DFT results

DFT-HSE06 gives ZnCd₄S₄Te (space group I4̄, tetragonal) an electron band mass of 0.15 mₑ.

r²SCAN+rVV10 predicts that the barium lead hafnium oxide BaPbHf₂O₆ (space group Imm2, orthorhombic) has an electron band mass of 0.42 mₑ.